At the LDA level, orthorhombic GeSe (-1% uniaxial strain along [010]) shows a ΔE vs. the undeformed cell of 0.443 meV per atom and an applied uniaxial stress (σ > 0 for tension) of -0.653 GPa.

According to r2SCAN, Cu2Ga2Se3Te (C2) (+3.6% shear strain between [100] and [010]) has a ΔE vs. the undeformed cell of 3.938 meV per atom and a shear component of the stress tensor of 1.513 GPa.

At the PBEsol level, As1 Ga1 In3 P3 (No. 8) (+2.4% biaxial strain in the (001) plane, other dimensions held) shows a ΔE vs. the undeformed cell of 12.99 meV per atom and a direction-averaged in-plane stress σip (positive for tension) of 3.328 GPa.

According to Stillinger-Weber (force field), Hg4ZnSe2Te3 (Imm2) (+1.5% shear strain between [001] and [010]) has a ΔE vs. the undeformed cell of 0.457 meV per atom and a shear component of the stress tensor of 0.321 GPa.

At the r2SCAN level, Ag2 Br3 Cl2 Cs3 (No. 139) (+2% uniaxial strain along [110], other dimensions held) shows a ΔE vs. the undeformed cell of 1.631 meV per atom and an applied uniaxial stress (σ > 0 for tension) of 0.676 GPa.

At the HISS level, In3 N2 P1 (No. 156) (+3% uniaxial strain along [11-20], other dimensions held) shows a ΔE vs. the undeformed cell of 8.975 meV per atom and an applied uniaxial stress (σ > 0 for tension) of 5.184 GPa.

According to PET-MAD-S 1.6 (machine-learned potential), CaCo2Si2 (I4/mmm) (+1.2% biaxial strain in the (001) plane) has a ΔE vs. the undeformed cell of 3.180 meV per atom and a direction-averaged in-plane stress σip (positive for tension) of 2.827 GPa.

At the rVV10 level, Hf3S3SeTe2 (P31m) (+3.38% shear strain between [11-20] and [0001]) shows a ΔE vs. the undeformed cell of 0.823 meV per atom and a shear component of the stress tensor of 0.282 GPa.

According to r2SCAN+rVV10, Mg3 O8 V2 (No. 64) (+1.5% biaxial strain in the (100) plane) has a ΔE vs. the undeformed cell of 3.935 meV per atom and a direction-averaged in-plane stress σip (positive for tension) of 3.801 GPa.

According to PBEsol, rhombohedral Al4C3 (-1% biaxial strain in the (10-10) plane) has a ΔE vs. the undeformed cell of 2.632 meV per atom and a direction-averaged in-plane stress σip (positive for tension) of -3.700 GPa.

According to r2SCAN, 15R-SiC (R3m) (+1.6% biaxial strain in the (11-20) plane) has a ΔE vs. the undeformed cell of 9.308 meV per atom and a direction-averaged in-plane stress σip (positive for tension) of 8.810 GPa.

At the PBEsol level, Br2 I1 Li1 (No. 194) (-1% uniaxial strain along [1-100]) shows a ΔE vs. the undeformed cell of 0.171 meV per atom and an applied uniaxial stress (σ > 0 for tension) of -0.181 GPa.

According to r2SCAN, Al1 In2 Mg1 (No. 119) (+1.5% biaxial strain in the (001) plane) (remark: doubtful) has a ΔE vs. the undeformed cell of 2.612 meV per atom.

According to HISS+SOC, eta-AuSn4 (No. 68) (-1.6% biaxial strain in the (010) plane) (remark: doubtful) has a ΔE vs. the undeformed cell of 3.805 meV per atom.

According to r2SCAN, SrPtTeO6 (P312) (-3% biaxial strain in the (0001) plane) has a ΔE vs. the undeformed cell of 22.80 meV per atom and a direction-averaged in-plane stress σip (positive for tension) of -8.652 GPa.

At the MACE-MPA-0 (machine-learned potential) level, Cs2 Pd2 Pt1 Se4 (No. 69) (+1.5% biaxial strain in the (010) plane) shows a ΔE vs. the undeformed cell of 0.985 meV per atom and a direction-averaged in-plane stress σip (positive for tension) of 0.338 GPa.

According to PBEsol, Co1 Ge1 Ir1 Ti1 (No. 119) (+1% uniaxial strain along [001]) has a ΔE vs. the undeformed cell of 1.016 meV per atom and an applied uniaxial stress (σ > 0 for tension) of 2.513 GPa.

At the PET-OMat-S (machine-learned potential) level, TiAl3-type Pd3In (+0.75% uniaxial strain along [110]) shows a ΔE vs. the undeformed cell of 0.248 meV per atom and an applied uniaxial stress (σ > 0 for tension) of 0.624 GPa.

According to r2SCAN+D3(BJ), Al1 N7 Sc5 Y1 (No. 160) (-3% uniaxial strain along [1-100]) has a ΔE vs. the undeformed cell of 12.29 meV per atom and an applied uniaxial stress (σ > 0 for tension) of -11.83 GPa.

According to PBEsol, Mn1 Pt5 (No. 65) (+2% biaxial strain in the (010) plane, other dimensions held) (remark: doubtful: two programs disagree under PBEsol) has a ΔE vs. the undeformed cell of 19.54 meV per atom.

According to OFR2, LaAuSn (P63mc) (-2% biaxial strain in the (0001) plane) has a ΔE vs. the undeformed cell of 9.863 meV per atom and a direction-averaged in-plane stress σip (positive for tension) of -2.996 GPa.

At the r2SCAN level, MgHgS2 (P-4m2) (-3% uniaxial strain along [100], other dimensions held) shows a ΔE vs. the undeformed cell of 6.453 meV per atom and an applied uniaxial stress (σ > 0 for tension) of -2.810 GPa.

According to r2SCAN, Ba1 Ca1 Cs2 Se4 Zn1 (No. 8) (+1% biaxial strain in the (010) plane) has a ΔE vs. the undeformed cell of 0.681 meV per atom and a direction-averaged in-plane stress σip (positive for tension) of 0.293 GPa.

At the LDA level, Ga2 Se2 Te1 (No. 109) (+4.5% biaxial strain in the (100) plane) shows a ΔE vs. the undeformed cell of 18.84 meV per atom and a direction-averaged in-plane stress σip (positive for tension) of 2.310 GPa.

According to r2SCAN, Cd2 Pb1 Rb2 Se4 (No. 12) (+1% uniaxial strain along [010]) has a ΔE vs. the undeformed cell of 0.420 meV per atom and an applied uniaxial stress (σ > 0 for tension) of 0.426 GPa.

At the MACE-MPA-0 (machine-learned potential) level, AuAg3 (I4/mmm) (-3% biaxial strain in the (001) plane, other dimensions held) shows a ΔE vs. the undeformed cell of 22.09 meV per atom and a direction-averaged in-plane stress σip (positive for tension) of -7.243 GPa.

According to PET-OMat-S (machine-learned potential), TiRh2Al3 (P4/mmm) (+0.75% biaxial strain in the (001) plane) has a ΔE vs. the undeformed cell of 1.133 meV per atom and a direction-averaged in-plane stress σip (positive for tension) of 1.655 GPa.

At the r2SCAN+D3(BJ)-ATM level, wurtzite CdS (P63mc) (+2% uniaxial strain along [0001], other dimensions held) shows a ΔE vs. the undeformed cell of 2.944 meV per atom and an applied uniaxial stress (σ > 0 for tension) of 1.868 GPa.

According to LDA, B2 KH (+1.2% biaxial strain in the (001) plane) has a ΔE vs. the undeformed cell of 0.939 meV per atom and a direction-averaged in-plane stress σip (positive for tension) of 0.719 GPa.

According to EAM (force field), Co2 Cu2 Ni1 Pt1 (No. 123) (+1% biaxial strain in the (001) plane, other dimensions held) has a ΔE vs. the undeformed cell of 2.296 meV per atom and a direction-averaged in-plane stress σip (positive for tension) of 3.051 GPa.

According to PET-MAD-S 1.6 (machine-learned potential), W2AlC (P63/mmc) (-2.25% biaxial strain in the (10-10) plane) has a ΔE vs. the undeformed cell of 17.67 meV per atom and a direction-averaged in-plane stress σip (positive for tension) of -9.584 GPa.

At the TM level, In4Al2AsSb5 (P3m1) (+2% biaxial strain in the (0001) plane) shows a ΔE vs. the undeformed cell of 7.882 meV per atom and a direction-averaged in-plane stress σip (positive for tension) of 1.906 GPa.